Simulation summary

Ge(111) terminated with 1 ML Cl (one per top Ge atom) and carrying an extra 1.6 Cl/nm² (periodic surface cell, 1.25 nm² in area) was studied in r²SCAN+rVV10 (remark: a rebuilt layer, which a real surface needn't reach), where its mean net atomic charge (Bader) before modification, surface Ge that gains 1 added Cl neighbours equals -0.01 e, its avg. Bader partial charge, surface Ge carrying 1 added Cl, after modification equals 0.36 e, its mean Ge–Ge back-bond length before modification, for back bonds that stay intact, surface Ge bonded to 1 of the added Cl equals 2.450 Å and its mean d(Ge–Ge) of intact back bonds, post-modification, surface Ge with 1 added Cl equals 2.418 Å. Within r²SCAN+rVV10, N adsorbed on clean Mo(211), coverage 12.4 nm⁻² (periodic surface cell, 0.97 nm² in area) (remark: a rebuilt layer, which a real surface needn't reach; r2SCAN+rVV10's magnetism here may be an artefact) is found to have a mean net atomic charge (Bader) before modification, surface Mo that gains 3 added N neighbours of -0.08 e, an avg. Bader partial charge, surface Mo carrying 3 added N, after modification of 1.15 e, a mean Mo–Mo back-bond length before modification, for back bonds that stay intact, surface Mo bonded to 3 of the added N of 2.676 Å and a mean d(Mo–Mo) of intact back bonds, post-modification, surface Mo with 3 added N of 2.921 Å.